Computed values

| compound | symmetry | case | theory | remark | result |
|---|---|---|---|---|---|
| non-crystalline In–Ga–Zn oxide with [In]:[Ga]:[Zn] = 2:2:1 | - | O atom (bonded to 2 In, 1 Ga and 1 Zn; 2.98 Å from the defect) at interstitial H (charge -1; as a hydroxyl; nearest metals Ga at 2.3 Å, In at 2.6 Å, In at 2.7 Å, Ga at 2.7 Å and In at 2.9 Å) | HSE06 on r2SCAN geometries | such values missed their lab check; a learned potential made the glass; the structure isn't a minimum in HSE06; metals trap two of the electrons, and in HSE06 such forms are almost never as stable as charge +1 | quadrupole coupling C_Q of ¹⁷O -2.13 MHz |
| W (110), bare | - | reaction Hf(NMe2)4 → C8H23HfN4* + H* (by C-H scission; Hf(NMe2)4 = tetrakis(dimethylamido)hafnium) at a full inhibitor layer of butanal (bound by butanal → C4H7O* + ½ H2; 4.0 per nm²), supercell area of 1.48 nm² | r2SCAN+rVV10 | an unconfirmed saddle | Bader charge of the reacting W atom at the transition state 0.15 e; Bader charge of the reacting C atom at the transition state 0.52 e; Bader charge of the reacting H atom at the transition state -0.27 e |
| initially unpassivated aluminum (111) surface with iodine adsorbed to an areal density of 1.2 atoms/nm² | - | removal of one surface atom as AlI(g), cell area 0.83 nm² | RPBE//r2SCAN+rVV10 | not checked against measurements; an upper bound | removal energy (at the easiest site found, with any ligands taken from the surface) 1.98 eV |
| TaN | P-6m2 | randomly placed C atoms on N sites, 5.9 per 100 lattice sites, or 12% of the N sites | DFT (PBEsol) | - | density of states at the Fermi level 0.32 states/(eV atom) |
| Si(100)-(2×1), with one F on each dimer atom | - | etch step (*Si)SiF3 + HCl(g) → *SiH + SiClF3(g) (HCl breaking the last Si-Si back bond; once the site has reacted with 2 F2), 1.18 nm² cell | transition-state theory on rev-vdW-DF2//r2SCAN+rVV10 | r2SCAN+rVV10 missed its lab check on barriers | log10 of the rate of crossing the barrier in s⁻¹ (from the gas at 1 Torr, per free site, 25 °C) -21.4; log10 of the rate of crossing the barrier in s⁻¹ (from the gas at 1 Torr, per free site, 250 °C) -11.0; log10 of the rate of crossing the barrier in s⁻¹ (from the gas at 1 Torr, per free site, 600 °C) -5.4; log10 of the rate constant of crossing the barrier in s⁻¹ (from the adsorbed state, 25 °C) -14.3 |
| amorphous SiO2 surface carrying 4.1 × 10¹⁴ OH/cm² | - | band of the antisymmetric C-H stretch of CH3 bonded to C (2 modes per cell) at the reacting site after the step O-H* + Si(nPr)Cl3 → O-Si(nPr)Cl2* + HCl, simulation cell of 1.5 nm² | r2SCAN+rVV10 | not checked against measurements; one small patch, and a learned potential made the glass; the product may have lower forms | infrared intensity (per cell, field normal to the surface) 18 km/mol |
| pristine C54 TiSi2(001) | - | surface Si atom (bonded to 2 Si and 4 Ti, and to Si of the adsorbate; 0.1 Å below the adsorbate-free surface's top heavy atom; one of 2 alike) beside intact adsorbed SiH2Cl2, surface concentration Γ = 0.64 nm⁻² | r2SCAN ΔSCF on r2SCAN+rVV10 geometries | its lab check passed, but had no case like this; the thin slab distorts; the surface is metastable, as it has a lower form; at best metastable, as a reacted form is lower | core-level Si 2p3/2 binding energy (from the Fermi level, calibrated to one measured line) 98.97 eV; core-level Si 2p3/2 binding-energy shift (relative to the substrate's own line) -0.01 eV; initial-state part of the Si 2p3/2 shift (relative to the substrate's own line) 0.15 eV; final-state (screening) part of the Si 2p3/2 shift (relative to the substrate's own line) -0.16 eV |
| dissociation of Ru(acac)(CO)2* into Ru(CO)2* and acac* on the Ru(0001) surface | - | acac: acetylacetonate | r2SCAN+rVV10//rev-vdW-DF2 | the same calculation in rev-vdW-DF2 missed its lab check | activation barrier from the adsorbed reactant 0.85 eV |